Computed values

Compound & Case & Functional & Remark & Result \\
\hline
B-doped polar orthorhombic HfO2 (Pca2₁) with B on 6.25% of cation sites and charge-compensating vacancies on 1.56% of O sites & zero external stress, one special quasi-random Hf30B2O63 cell, domain-wall-free switching with interchange of the spacer and polar layers & r2SCAN+rVV10 & the band's highest image may be no saddle; another path to the same state is lower & V_TS per cation 35.43 Å^3; calculated bandgap energy (at the transition state) 4.62 eV \\
Sr-doped polar orthorhombic ZrO2 (Pca2₁) with Sr on 3.12% of cation sites and charge-compensating vacancies on 1.56% of O sites & (111) film biaxially strained by 0%, one Zr31SrO63 SQS, P reversal in 32 f.u., lowest path found, path unconstrained & r2SCAN+rVV10 & - & V_TS per cation 34.10 Å^3; calculated bandgap energy (at the transition state) 4.29 eV \\
tetragonal (P42/nmc) Hf0.5Zr0.5O2:Al with Al at a cation-site fraction of 6.25% and compensating V_O at an O-site fraction of 1.56% & stress-free, Hf15Zr15Al2O63 SQS supercell, one configuration & r2SCAN+rVV10 & - & average volume per cation 33.06 Å^3 \\
Pca2₁ ZrO2 with 12.5% La on cation sites and compensating vacancies on 3.12% of O sites, dopants filling adjacent cation planes perpendicular to the b axis in turn & unstrained Zr28La4O62 supercell & r2SCAN+rVV10 & - & average volume per cation 35.22 Å^3; mean polar displacement of the anions from their fluorite sites 0.240 Å \\